At the PBEsol with a finer k-mesh on r2SCAN+rVV10 geometries level, the Pt(111)/w-AlN(0001)/Pt(111) capacitor in short circuit (8 cation planes thick, fcc Pt strained to fit the film, abrupt single-domain model, with 1/3 N removed for each outermost cation at its top interface, polarized away from the top interface) (remark: not checked against measurements; an electrode reconstructed; an electrode reconstructed in the reference capacitor; includes any change in the interface's reconstruction) shows an energy change from the stoichiometric interface (relative to N2 at 0 K, uncorrected) of 1.78 eV per N removed.